DFT results

r²SCAN run on molybdenum (Im-3m, No. 229), ordered alloy with lead at a site fraction x = 1/16 on the molybdenum sublattice, charge-neutral Mo15Pb cell with Pm-3m symmetry, uniaxial tensile loading along [100], all other stress components relaxed to zero finished: lateral strain in the [010] direction at 1% elongation = -0.3 %, lateral strain in the [010] direction at 2.5% elongation = -0.7 %, lateral strain in the [010] direction at 5% elongation = -1.4 %, lateral strain in the [010] direction at 7.5% elongation = -2.2 %, lateral strain in the [010] direction at 10% elongation = -2.9 %, lateral strain in the [010] direction at 12.5% elongation = -3.8 %
GGA-PBEsol run on Sn_3 on H-terminated Si(100)-(2×1), one H per dimer atom, unreacted on the surface (remark: the same calculation in r2SCAN+rVV10 missed its lab check; rests on an intact structure that is metastable against reacting with the surface; the heaped form may be barely stable, or a saddle) finished: relative energy of the upright or heaped isomer with respect to the flat-lying isomer = -0.74 eV
r²SCAN run on amorphous In-Ga-Zn oxide (In:Ga:Zn = 3:1:2), Zn atom (bonded to 4 O; 3.33 Å from the defect) at an O vacancy holding one H (charge -1; as H on metal; the missing O was bonded to 3 In and 1 Ga; nearest metals In at 2.0 Å, Ga at 2.1 Å, In at 2.2 Å, In at 2.2 Å and Zn at 3.3 Å) (remark: not checked against measurements; a learned potential made the glass; it may ionize in a larger cell; metals trap two of the electrons, and in HSE06 such forms are almost never as stable as charge +1; without the cell's charged background, about 0.2 eV higher per unit of positive charge; with the core hole its sign may differ) finished: Zn 1s binding energy shift in the initial-state approximation, relative to the Zn mean in the pristine film = -0.20 eV, initial-state ΔBE(Zn 1s) vs. the same atom without the defect = 0.02 eV
GGA-PBEsol run on Ti diffusion along the (21-31) twin boundary in hcp Ru (remark: the same calculation in r2SCAN missed its lab check; may depend on the cell's width) finished: E_m of the Ti interstitial/interstitialcy along [-12-1-3] = 1.35 eV, migration barrier of the Ti interstitial or interstitialcy (in the plane, perpendicular to [-12-1-3]) = 1.59 eV
HSE run on 2H-MoS2 (P63/mmc), O on S's site, 2H polytype, at the measured lattice, charge 0, C3v symmetry, local vibrational mode: the 2nd highest of 3, 2-fold degenerate (remark: may lie within the host's longitudinal optical band) finished: harmonic vibrational frequency = 498 cm-1
r²SCAN run on tin in place of an titanium atom in amorphous Ti35Al15N50, averaged over sites (remark: not checked against measurements; a learned potential made the glass; some hops don't start from their lowest state; some hops end in hardly any well; sites were chosen for an easy hop of the host's atom) finished: vacancy exchange barrier with a neighboring Ti vacancy = 0.69 eV
rev-vdW-DF2 run on SiH4 adsorbed on Si-terminated NbSi2(10-12) precovered with 7.8 CH3O per nm², 1.53 nm² cell (remark: this method missed its lab check on clean surfaces; the surface itself rearranges; an adsorbed state may be short-lived; it may split as it lands) finished: E_ads (negative if bound) = -0.18 eV
DD-r²SCAN run on boron nitride (F-43m, No. 216), O_N–Si_B pair, most stable configuration of each charge state (remark: the pair may not be bound; not checked against measurements) finished: (+2/0) level relative to the valence band maximum = 4.44 eV, pressure derivative of the (+2/0) level position above the valence-band maximum = 4 meV/GPa, pressure coefficient of the (+2/0) transition level relative to the conduction band, as depth below the CBM = 0 meV/GPa
ωB97M-V/SMD//B3LYP-D4 with 12 explicit outer waters run on dissociation of [Sn(C5H7O2)(H2O)2]⁺ into [Sn(C5H7O2)(OH)(H2O)] and H⁺ in aqueous solution, ligand, in any protonation state: acetylacetonate (remark: this method missed its lab check; the method's mean absolute error on like measurements is 1.6 log units) finished: negative base-10 logarithm of the acid dissociation constant at 25 °C = 2.9, standard Gibbs free energy change for the reaction at 25 °C = 16.4 kJ/mol
RPBE ΔSCF on r²SCAN+rVV10 geometries run on distorted cubic TaN(100) without adsorbates, O atom (bonded to 2 O) of intact adsorbed O3, adsorbed at an areal density of 0.65/nm² (remark: not checked against measurements; the thin slab distorts; the surface is metastable, as it has a lower form; the slab is probably too thin, so it may be 0.4 eV off; at best metastable, as a reacted form is lower) finished: core-level O 1s binding-energy shift (relative to O bonded to 2 O in gaseous O3, after adding the adsorbate-free surface's work function) = -11.45 eV
HSE06 on r²SCAN geometries run on aluminum arsenide (F-43m, No. 216), hydrogen interstitial at the Al-core 30-degree Shockley partial, Burgers vector 1/6⟨112⟩, line along ⟨110⟩, glide plane (111), core structure: glide set, with its core atoms paired along the line, one defect per 16.1 Å of line (remark: not checked against measurements) finished: equilibrium charge state q at the dislocation core for E_F = E_VBM + E_g/2 = 1 e, lowest-formation-energy charge state in the bulk crystal, E_F at midgap = -1 e, ε(+1/-1) − E_VBM in the bulk = 1.04 eV
ωB97M-V//r²SCAN+rVV10 run on SiH3(NiPr2) on Ge(100)(2×1) with a single OH and a single H on each dimer, the OH groups aligned on one side of the row, associative (non-dissociative) adsorption at 0.78 nm⁻² (remark: not checked against measurements; at best metastable, as a reacted form is lower in r2SCAN+rVV10) finished: adsorption energy E_ads (negative = exothermic) = -0.78 eV